Calculated properties

trigonal In<sub>2</sub>GaN<sub>2</sub>Sb [P3m1]; LAK (remark: doubtful); density of states within about 0.2 eV of the Fermi level 0.219 states/eV per atom
trigonal HfZrCN [P3m1], uniaxial strain ∥ [1-100]: +2.4%, transverse dimensions constant; DFT (r2SCAN); density of states within about 0.2 eV of the Fermi level 0.297 states/eV per atom; mean Fermi velocity 5.382 10⁵ m/s; energy relative to the unstrained cell 10.08 meV/atom; uniaxial stress, positive in tension 10.89 GPa
monoclinic Ni<sub>2</sub>NCl [C2], constrained to the Cu<sub>2</sub>NCl lattice; DFT-PBEsol; density of states within about 0.2 eV of the Fermi level 0.903 states/eV per atom; mean Fermi velocity 2.078 10⁵ m/s; spin polarisation near the Fermi level 3.50 %; largest spin moment on one atom 0.221 μB
cubic LiRhAl<sub>2</sub> [Fm-3m]; DFT-PBE; density of states within about 0.2 eV of the Fermi level 0.373 states/eV per atom; mean Fermi velocity 8.067 10⁵ m/s; Drude plasma energy (mean over directions) 7.084 eV; resistivity times mean free path, ρλ (mean over directions) 8.479 10⁻¹⁶ Ω m²
dhcp Al, +1.5% shear, axes [1-100] and [11-20]; DFT (LDA); density of states within about 0.2 eV of the Fermi level 0.409 states/eV per atom; mean Fermi velocity 13.03 10⁵ m/s
tetragonal BaSrMo<sub>2</sub>O<sub>6</sub> [P4/mmm], -3.6% equibiaxial strain in (001); AM05; density of states within about 0.2 eV of the Fermi level 0.337 states/eV per atom
cubic PbMoO<sub>3</sub>, at 4 GPa; DFT-PBE; density of states within about 0.2 eV of the Fermi level 0.415 states/eV per atom
tetragonal AuMn [P4/nmm]; DFT-PBEsol (remark: not the ground state); density of states within about 0.2 eV of the Fermi level 0.816 states/eV per atom; mean Fermi velocity 3.397 10⁵ m/s; spin polarisation near the Fermi level -50.66 %; largest spin moment on one atom 3.453 μB [measured: AuMn (phase not stated): ordered moment = 4.6 μB (for Mn, neutron diffraction)]
hexagonal CoCu [P-6m2]; DFT (r2SCAN); density of states within about 0.2 eV of the Fermi level 0.508 states/eV per atom; mean Fermi velocity 5.433 10⁵ m/s; spin polarisation near the Fermi level -44.28 %; largest spin moment on one atom 1.868 μB
orthorhombic ZrV<sub>2</sub>W<sub>3</sub> [Cmmm]; DFT-PBEsol; density of states within about 0.2 eV of the Fermi level 0.958 states/eV per atom
tetragonal LiAuPbN<sub>2</sub> [P-4m2]; DFT (r2SCAN); density of states within about 0.2 eV of the Fermi level 0.186 states/eV per atom
monoclinic Pt<sub>2</sub>GeSi [P2<sub>1</sub>]; DFT (r2SCAN); density of states within about 0.2 eV of the Fermi level 0.274 states/eV per atom
L1₀-ordered AuAg; DFT-PBE; density of states within about 0.2 eV of the Fermi level 0.295 states/eV per atom; mean Fermi velocity 12.13 10⁵ m/s
L10 MnPd [P4/mmm]; AM05 (remark: not the ground state); density of states within about 0.2 eV of the Fermi level 0.457 states/eV per atom; mean Fermi velocity 5.470 10⁵ m/s; spin polarisation near the Fermi level -39.24 %; largest spin moment on one atom 3.838 μB [measured: MnPd (CuAuI type, P4/mmm): ordered moment = 4.4 μB (for Mn, 298 K, neutron diffraction)]
orthorhombic Mo<sub>3</sub>Fe<sub>3</sub>Ge<sub>2</sub> [Pmmm]; DFT (LDA); density of states within about 0.2 eV of the Fermi level 0.978 states/eV per atom; spin polarisation near the Fermi level -39.99 %; largest spin moment on one atom 2.177 μB
orthorhombic Ga<sub>2</sub>Al<sub>3</sub>N<sub>4</sub>As [Imm2]; TPSS; density of states within about 0.2 eV of the Fermi level 0.109 states/eV per atom
MnZn3 [Pm-3m]; DFT (LDA) (remark: not the ground state); density of states within about 0.2 eV of the Fermi level 0.550 states/eV per atom; mean Fermi velocity 4.453 10⁵ m/s; spin polarisation near the Fermi level -2.03 %; largest spin moment on one atom 2.364 μB [measured: MnZn3 (α): ordered moment = 2.5 μB (for Mn, neutron diffraction)]
monoclinic Ti<sub>3</sub>NiSi<sub>4</sub> [Pm], uniaxial strain ∥ [001]: +1.5%, transverse dimensions constant; DFT-PBE; density of states within about 0.2 eV of the Fermi level 0.593 states/eV per atom; energy relative to the unstrained cell 1.426 meV/atom; uniaxial stress, positive in tension 2.244 GPa
monoclinic PdNiSi<sub>2</sub> [P2<sub>1</sub>], +0.5% equibiaxial strain in (010); DFT-PBE; density of states within about 0.2 eV of the Fermi level 0.331 states/eV per atom; energy relative to the unstrained cell 0.238 meV/atom; mean in-plane stress, positive in tension 0.395 GPa
cubic AlCo [Pm-3m], constrained to the HfCo lattice; DFT-PBE; density of states within about 0.2 eV of the Fermi level 0.892 states/eV per atom; mean Fermi velocity 3.297 10⁵ m/s; spin polarisation near the Fermi level -1.05 %; largest spin moment on one atom 0.625 μB
tetragonal Fe<sub>3</sub>Co<sub>3</sub>Mg<sub>2</sub>C<sub>2</sub> [P4mm], constrained to the Fe<sub>3</sub>Co<sub>3</sub>Zn<sub>2</sub>C<sub>2</sub> lattice; DFT-PBEsol; density of states within about 0.2 eV of the Fermi level 0.709 states/eV per atom; spin polarisation near the Fermi level -61.44 %; largest spin moment on one atom 1.347 μB
trigonal Mn<sub>6</sub>O [P-31m]; DFT-PBEsol; density of states within about 0.2 eV of the Fermi level 1.142 states/eV per atom
trigonal TiS<sub>2</sub> [P-3m1]; DFT-PBE (remark: doubtful); density of states within about 0.2 eV of the Fermi level 0.178 states/eV per atom
cubic Cd [Fm-3m]; DFT-PBEsol; density of states within about 0.2 eV of the Fermi level 0.350 states/eV per atom; elastic constant C11 86.52 GPa; elastic constant C12 47.91 GPa; elastic constant C44 -4.71 GPa